First-principles data

CAM-B3LYP run on Mg2STe [No. 156], +1.5% isotropic strain within the (0001) plane finished: lowest zone-center optical phonon frequency (negative if imaginary) = 74.54 1/cm
PBEsol run on Sr2MgLi [No. 99] (remark: doubtful) finished: Drude plasma energy ħω_p along the c axis = 2.831 eV
HSE06+D3 run on COTe [R3m] (remark: doubtful: two programs disagree under rev-vdW-DF2) finished: volume = 30.2 A^3/atom
HSE06 run on VZn2 [No. 191], constrained to the VCu2 lattice finished: D(E) averaged from about 0.2 eV below to about 0.2 eV above EF = 0.216 states/eV per atom, spin polarization around the Fermi energy = -2.10 %, largest atomic spin magnetic moment = 2.190 μB
HSE06 run on chalcopyrite silver indium telluride, under an applied pressure of 1 GPa finished: volume strain εV = -2.333 %
PET-OMAD-S (machine-learned potential) run on Mg4VPAs6 [No. 8] (remark: without LO-TO splitting) finished: ω_max(Γ) = 380 1/cm
PET-MAD-S 1.6 (machine-learned potential) run on KNaLi2S2 [No. 99] finished: E_form = -1.41 eV atom⁻¹
WC run on VRuCoSi3 [No. 160] finished: D(E) averaged from about 0.2 eV below to about 0.2 eV above EF = 0.671 states/eV per atom
HSE06 run on In2GaAlSb4 [No. 160] finished: computed minimum direct band gap = 0.461 eV
HLE16 run on CaIn2SnO6 [No. 146], under an applied pressure of 9 GPa finished: computed minimum direct band gap = 3.271 eV
r2SCAN+rVV10 run on GeSb2Te4 [R3m], +2% biaxial strain in the (0001) plane, other dimensions held finished: lowest zone-center optical phonon frequency (negative if imaginary) = 31.48 1/cm
PBEsol run on VRu2 [No. 71], under biaxial strain of +1.6% in the (100) plane, other dimensions fixed (remark: without LO-TO splitting) finished: ω_max(Γ) = 220 1/cm
PET-OMat-S (machine-learned potential) run on La2AgAuIn2Ga4 [No. 5] finished: volume = 22.7 A^3/atom
PBEsol run on KGaBr3 [No. 12] finished: volume = 34.4 A^3/atom
HISS run on RbSnInBr5Cl [P1] (remark: doubtful: the cells may differ in a second way, such as a distortion that only some of them made, so their differences needn't come from the stated change) finished: reciprocal of the direction-averaged inverse hole effective mass = 3.217 m0, Γ-point frequency of the computational cell's topmost phonon branch = 258.5 1/cm
MGGAC run on Hg2Pb2Te3Se [Fmm2] (remark: doubtful) finished: average electron effective mass = 0.25 m0